## dissociative attachment reaction e⁻ + Zr(SH)₄(g) → Zr(SH)₃⁻(g, rearranged) + SH(g)
PBE0-D3(BJ)//ωB97X-D3(BJ) results
remark: not checked against measurements
thermochemical threshold at 0 K: 0.59 eV